Computed values

Q: What does DFT (PBEsol) give for MgRh5Zn4 (No. 123)?
A: The density of states within about 0.2 eV of the Fermi level is 0.774 states/eV per atom, the shear modulus (Hill average) is 78.31 GPa, the Young's modulus (Hill average) is 205.1 GPa, the elastic constant C11 is 244.7 GPa, the elastic constant C12 is 150.3 GPa and the elastic constant C13 is 146.6 GPa.

Task: estimate the DFT (r2SCAN) result for HfMn2P2 (100) (No. 139) (5.7 Å film).
Answer: density of states within about 0.2 eV of the Fermi level 0.495 states/eV per atom, spin polarisation near the Fermi level -31.02 % and largest spin moment on one atom 3.441 μB

Task: estimate the DFT (r2SCAN) result for Ba2SrTaO6 (010) (No. 12) (6.0 Å film).
Answer: density of states within about 0.2 eV of the Fermi level 0.892 states/eV per atom

Q: What does DFT (r2SCAN) give for Ca5PdAg4 (110) (No. 123) (10.2 Å film)?
A: The density of states within about 0.2 eV of the Fermi level is 0.548 states/eV per atom.

Task: estimate the DFT (r2SCAN) result for a sheet of Ta2Mo3S5Se5 (No. 8) (1 layer).
Answer: density of states within about 0.2 eV of the Fermi level 0.393 states/eV per atom

Task: estimate the DFT (PBEsol) result for NiCuAl2 (110) (No. 123) (4.1 Å film).
Answer: density of states within about 0.2 eV of the Fermi level 0.339 states/eV per atom

Q: What does DFT (PBEsol) give for the (110) surface of Co2Si (Pnma) (7.3 Å film)?
A: The density of states within about 0.2 eV of the Fermi level is 1.041 states/eV per atom, the spin polarisation near the Fermi level is -39.86 % and the largest spin moment on one atom is 1.061 μB.

Task: estimate the HSEsol result for Ta4CoP (101) (No. 124) (7.7 Å film).
Answer: density of states within about 0.2 eV of the Fermi level 0.559 states/eV per atom

Task: estimate the optB88-vdW result for Hf2MnRh (110) (No. 123) (11.2 Å film).
Answer: density of states within about 0.2 eV of the Fermi level 0.685 states/eV per atom, spin polarisation near the Fermi level -48.01 % and largest spin moment on one atom 2.193 μB

Task: estimate the r2SCAN+D3(BJ)-ATM result for MgPt2Zn2Ga2 (11-20) (No. 166) (6.5 Å film).
Answer: density of states within about 0.2 eV of the Fermi level 0.382 states/eV per atom

Task: estimate the DFT (r2SCAN) result for the (101) surface of Ru4FeIr4 (I4/mmm) (6.8 Å film).
Answer: density of states within about 0.2 eV of the Fermi level 1.124 states/eV per atom, spin polarisation near the Fermi level 3.69 % and largest spin moment on one atom 3.216 μB

Q: What does r2SCAN+D3(BJ) give for Zr3GeO (100) (No. 63) (7.0 Å film)?
A: The density of states within about 0.2 eV of the Fermi level is 0.656 states/eV per atom.

Task: estimate the DFT (PBEsol) result for Ba2AuCuAs2 (P-6m2).
Answer: density of states within about 0.2 eV of the Fermi level 0.132 states/eV per atom, shear modulus (Hill average) 33.07 GPa, Young's modulus (Hill average) 83.63 GPa, elastic constant C11 118.2 GPa, elastic constant C12 42.72 GPa and elastic constant C13 36.81 GPa

Q: What does HSE12s give for Ta2NbRu2Cu (110) (No. 99) (4.3 Å film)?
A: The density of states within about 0.2 eV of the Fermi level is 0.827 states/eV per atom.

Q: What does DFT (r2SCAN) give for Sc2PdCu (110) (No. 123) (4.6 Å film)?
A: The density of states within about 0.2 eV of the Fermi level is 0.829 states/eV per atom.

Q: What does optPBE-vdW give for the (110) surface of TiMnFePt (F-43m) (8.5 Å film) (remark: doubtful)?
A: The density of states within about 0.2 eV of the Fermi level is 0.835 states/eV per atom, the spin polarisation near the Fermi level is -3.55 % and the largest spin moment on one atom is 3.511 μB.